the reaction CH3NC* → CH3N* + C* on Mo(321); harmonic transition-state theory on r²SCAN+rVV10//rev-vdW-DF2 (remark: the same calculation in rev-vdW-DF2 missed its lab check on barriers); log₁₀ of the forward rate constant kf (s⁻¹) at 200 °C: 4.5; log₁₀ of the forward rate constant kf (s⁻¹) at 300 °C: 6.0; log₁₀ of the forward rate constant kf (s⁻¹) at 400 °C: 7.1; lg(k_rev/s⁻¹) at 300 °C, site-normalised, unit coverages: -0.9
the reaction CH3NC(CH3)NC* → CH2NC(CH3)NC* + H* on Ru(0001); harmonic transition-state theory on optB88-vdW//rev-vdW-DF2 (remark: the same calculation in rev-vdW-DF2 missed its lab check on barriers); log₁₀ of the forward rate constant kf (s⁻¹) at 200 °C: 9.0; log₁₀ of the forward rate constant kf (s⁻¹) at 300 °C: 9.7; log₁₀ of the forward rate constant kf (s⁻¹) at 400 °C: 10.2; lg(k_rev/s⁻¹) at 300 °C, site-normalised, unit coverages: 6.5